mercury selenide HgSe (P1, #1)
functional: r²SCAN+rVV10
remark: with most of the surface rearranged
proportion of the equilibrium particle surface occupied by the dominant facet type: 45 %

KHf4N5 (R-3m)
functional: r2SCAN meta-GGA
proportion of the equilibrium particle surface occupied by the dominant facet type: 51 %
elongation of the Wulff shape: 1
sphericity Ψ of the equilibrium particle shape: 0.72
formation energy E$_{f}$ of 5 nm NPs: -1.587 eV/atom